Rb4HCl3 (Cmmm), at 4 GPa
functional: r2SCAN+D3(BJ)-ATM
⟨ε$_∞$⟩: 2.498
directionally averaged long-wavelength refractive index: 1.581

ordered ZnSiPSb$_{0.5}$As$_{0.5}$ (P1, triclinic)
functional: DFT-r2SCAN
remark: doubtful
⟨ε$_∞$⟩: 11.27
directionally averaged long-wavelength refractive index: 3.358

ordered Mg$_{0.25}$Zn$_{0.75}$S$_{0.75}$Se$_{0.25}$ (Cm, monoclinic)
functional: DFT-r2SCAN
⟨ε$_∞$⟩: 5.177
directionally averaged long-wavelength refractive index: 2.275

stannite Zn$_2$CuInS$_4$ (I$\bar{4}$2m, tetragonal)
functional: DFT (LDA)
remark: doubtful
⟨ε$_∞$⟩: 7.850
directionally averaged long-wavelength refractive index: 2.802

AlInSi$_2$O$_7$ (C2, monoclinic)
functional: DFT-PBEsol
⟨ε$_∞$⟩: 3.384
directionally averaged long-wavelength refractive index: 1.839

BaPbBO3Br (P3)
functional: DFT-r2SCAN
⟨ε$_∞$⟩: 3.138
directionally averaged long-wavelength refractive index: 1.771
double refraction (n$_e$ − n$_o$): -0.025

ZrPd$_2$O$_6$ (P$\bar{3}$1m, trigonal)
functional: AK13
⟨ε$_∞$⟩: 8.734
directionally averaged long-wavelength refractive index: 2.955

Si4Se5SO2 (C2)
functional: DFT-r2SCAN
⟨ε$_∞$⟩: 4.689
directionally averaged long-wavelength refractive index: 2.165

KIBr2 (P63/mmc)
functional: DFT (LDA)
⟨ε$_∞$⟩: 3.348
directionally averaged long-wavelength refractive index: 1.830
double refraction (n$_e$ − n$_o$): 0.748

LiAg$_3$I$_4$ (I$\bar{4}$2m, tetragonal)
functional: DFT-PBEsol
⟨ε$_∞$⟩: 4.791
directionally averaged long-wavelength refractive index: 2.189
double refraction (n$_e$ − n$_o$): -0.001

Ga$_2$SiS (I$\bar{4}$2d, tetragonal), +2% uniaxial deformation along [100]
functional: DFT-PBEsol
remark: doubtful
⟨ε$_∞$⟩: 12.15
directionally averaged long-wavelength refractive index: 3.486

LuSc$_3$O$_6$ (R3, rhombohedral)
functional: r2SCAN+D3(BJ)-ATM
⟨ε$_∞$⟩: 4.302
directionally averaged long-wavelength refractive index: 2.074
double refraction (n$_e$ − n$_o$): -0.070